{"compound": "bare Si(100), with buckled dimers (p(2×2)) versus amorphous Al2O3 with 7.2 OH per nm²", "system": "initial uptake of SnCl4 with no inhibitor, precursor at 10 Pa", "method": "transition-state theory on rev-vdW-DF2//r2SCAN+rVV10 (no better than guessing on published processes)", "remark": "this method missed its lab check on sticking probabilities; first steps on ideal surfaces, not a film's selectivity; one patch of a glass that a learned potential made; the slab has a lower form; this approach missed its lab check on selectivity; uptake on bare Si may be too high", "log10 of the uptake rate on bare Si over that on Al2O3 (250 °C)": 0.8, "log10 of the uptake rate on bare Si over that on Al2O3 (400 °C)": 1.4, "log10 of the uptake rate on bare Si over that on Al2O3 (550 °C)": 2.1}